[r²SCAN] orthorhombic GdTbAg2Se4 (Cmm2): formation energy = -1.43 eV per atom